With DFT-HSE06, we obtain for orthorhombic scandium sesquiselenide (space group Fddd) a computed least direct gap of 1.47 eV. Experiment gives Sc2Se3 (Fddd) a band gap of 2.13 eV. With DFT-HSE06, we obtain for tetragonal AlRbSiS4 (space group I-4) a computed least direct gap of 4.83 eV. Calculations on triclinic Fe4Cs3S6 (space group P-1) with DFT-r2SCAN yield a computed least direct gap of 0.78 eV. Calculations on TlFeCl4 (space group Cm) with r²SCAN+U+rVV10 yield a computed least direct gap of 1.60 eV. With r²SCAN+U, we obtain for orthorhombic V3Fe2O8 (space group Cmc21) a computed least direct gap of 0.58 eV. Calculations on Ca2Ni3O6 (space group C2/m) with r²SCAN+rVV10 yield a computed least direct gap of 0.89 eV. Calculations on cubic HfMnF6 (space group Fm-3m) with DFT-r2SCAN yield a computed least direct gap of 4.35 eV. Calculations on monoclinic KCs2As (space group P21/m) with DFT-HSE06 yield a computed least direct gap of 1.67 eV.